Formula	Symmetry	Functional	Magnetic moment per atom [Bohr magnetons per atom]
Sc2SbS5	P-1, triclinic	r²SCAN+rVV10	0.00
LiBaLa5Mo2Tc3O18	P1	HSE06	0.10